Computed values

Calculations on V<sub>7</sub>Cu in I4/mmm, #139 with PBEsol+DMFT yield a long-time d-shell moment in the paramagnet (maximum over sites) of 0.309 μ_B, a maximum instantaneous local moment of a d shell of 1.944 μ_B and an effective mass enhancement of 1.341.

Calculations on NbW<sub>8</sub> in I4/mmm, #139 with MACE-MPA-0 (machine-learned potential) (remark: without LO-TO splitting) yield a highest-frequency Γ mode without LO–TO splitting of 244 cm-1.